Compound & Space group & Functional & Remark & Energy of mixing from LaRuIrAs2 and LaRuIrP2 in the I-4m2 structure [meV/atom] \\
\hline
ordered LaRuIrAs1.5P0.5 & C2 & r²SCAN+SOC & doubtful: the cell and its end members may not have kept one structure & -2.337 \\